Simulation summary

otherwise H-covered Ge(001)-2×1, reaction SiH2Cl* + H* → SiH2* + HCl(g) (elimination from an adsorbed fragment; the group's Cl leaves with the other site's H) at the two atoms of one dimer (Ge-SiH2Cl and Ge-H), 2.56 nm² cell | r²SCAN+rVV10 | R(Cl-H) in the transition-state geometry, new bond 1.35 Å | d(Si–Cl) at the TS (bond cleaved) 2.95 Å | d(Ge–H) at the TS (bond cleaved) 2.34 Å | lower bound on the imaginary frequency of the transition state 153 cm⁻¹